DFT results

Compound; System; Functional; Result
gaseous Cr(CO)5(N2); -; PBE0-D3(BJ); "d_min(Cr-C), central atom to ligand 1.859 Å; r_max(Cr–C), central atom to ligand 1.895 Å; Cr-N bond distance, center to ligand 1.973 Å; IAO charge on the central Cr 0.33 e; q_Bader(Cr), central atom 1.19 e"
gaseous CrCp2; name: bis(cyclopentadienyl)chromium; ωB97X-D3(BJ); "minimum Cr–C distance between central atom and ligand 2.126 Å; maximum centre-to-ligand Cr–C distance 2.212 Å; Cp(centroid)–Cr–Cp(centroid) angle 180 °"